crystal & space group & case & functional & remark & result \\
\hline
cubic scandium oxide & Ia-3, #206 & scandium vacancy complexed with a hydrogen interstitial defect, ground-state configuration in each charge state & HSE & the pair may not be bound; not checked against measurements & relaxation volume (charge -4, Fermi level at the valence band top) 16.6 Å³; relaxation volume (charge -4, Fermi level at the conduction band bottom) 11.4 Å³; slope of the formation energy with tensile biaxial strain in the (001) plane (charge -4, Fermi level at the valence band top) -213 meV/%; slope of the formation energy with tensile strain under uniaxial stress along [110] (charge -4, Fermi level at the valence band top, minimum over orientations) -108 meV/%; slope of the formation energy with tensile strain under uniaxial stress along [110] (charge -4, Fermi level at the valence band top, maximum over orientations) -54 meV/% \\
B2 RuAl & Pm-3m & Pt on Ru's site & GGA-PBEsol & not checked against measurements & relaxation volume 1.0 Å³; slope of the formation energy with tensile biaxial strain in the (001) plane -14 meV/%; slope of the formation energy with tensile strain under uniaxial stress along [100] -5 meV/% \\
C-type yttrium oxide & - & fluorine interstitial defect, ground-state configuration along the migration path & GGA-PBEsol & a rival form or path lies close; not checked against measurements & relaxation volume (charge -1, Fermi level at the valence band top) 5.7 Å³; relaxation volume (charge -1, Fermi level at the conduction band bottom) 1.6 Å³ \\
diamond cubic silicon & Fd-3m, #227 & platinum interstitial defect, ground-state configuration in each charge state & r²SCAN & - & relaxation volume (charge 0) 14.0 Å³; slope of the formation energy with tensile biaxial strain in the (001) plane (charge 0) -107 meV/%; slope of the formation energy with tensile strain under uniaxial stress along [110] (charge 0, minimum over orientations) -53 meV/%; slope of the formation energy with tensile strain under uniaxial stress along [110] (charge 0, maximum over orientations) -48 meV/% \\
β-silicon nitride & P63/m, #176 & mercury dopant on a silicon site, ground-state configuration in each charge state & HSE & not checked against measurements & relaxation volume (charge -2, Fermi level at the valence band top) 17.4 Å³; relaxation volume (charge -2, Fermi level at the conduction band bottom) 12.9 Å³; slope of the formation energy with tensile biaxial strain in the (001) plane (charge -2, Fermi level at the valence band top) -396 meV/%; slope of the formation energy with tensile strain under uniaxial stress along [100] (charge -2, Fermi level at the valence band top, minimum over orientations) -156 meV/%; slope of the formation energy with tensile strain under uniaxial stress along [100] (charge -2, Fermi level at the valence band top, maximum over orientations) -39 meV/% \\
Pt (platinum) & Fm-3m, #225 & germanium on a lattice site & RPBE & the same calculation in PBEsol missed its lab check & relaxation volume -0.3 Å³; slope of the formation energy with tensile biaxial strain in the (111) plane 3 meV/%; slope of the formation energy with tensile strain under uniaxial stress along [100] 1 meV/% \\
θ-alumina & - & chlorine dopant on an oxygen site complexed with an oxygen vacancy, ground-state configuration along the migration path & r²SCAN & not checked against measurements & relaxation volume (charge +3, Fermi level at the valence band top) 11.3 Å³; relaxation volume (charge +3, Fermi level at the conduction band bottom) 32.9 Å³ \\
RhAl (rhodium aluminide) & Pm-3m, #221 & fluorine dopant on an aluminum site & r²SCAN & - & relaxation volume (216-site supercell) -1.6 Å³; distance from the defect atom to the nearest Rh atom 2.64 Å; Bader charge of the F defect atom -0.74 e \\
wurtzite aluminum nitride & - & boron dopant on an aluminum site complexed with a silicon dopant on an aluminum site, ground-state configuration in each charge state & r²SCAN & not checked against measurements & relaxation volume (charge 0) -7.5 Å³; slope of the formation energy with tensile biaxial strain in the (001) plane (charge 0) 129 meV/%; slope of the formation energy with tensile strain under uniaxial stress along [100] (charge 0, minimum over orientations) -7 meV/%; slope of the formation energy with tensile strain under uniaxial stress along [100] (charge 0, maximum over orientations) 124 meV/% \\
fcc Ir & Fm-3m & interstitial N, in the lowest form on its migration path & r²SCAN & the same calculation in PBEsol missed its lab check & relaxation volume 10.5 Å³ \\
hexagonal La2O3 & P-3m1 & Y on La's site, in its lowest form at each charge & HSE & not checked against measurements & relaxation volume (charge +1, Fermi level at the valence band top) -2.8 Å³; relaxation volume (charge +1, Fermi level at the conduction band bottom) -1.9 Å³ \\
diamond-cubic Ge & Fd-3m & interstitial Sb, in the lowest form on its migration path & GGA-PBEsol & a rival form or path lies close; the same calculation in r2SCAN missed its lab check & relaxation volume (charge +1, Fermi level at the valence band top) 33.9 Å³; relaxation volume (charge +1, Fermi level at the conduction band bottom) 41.0 Å³ \\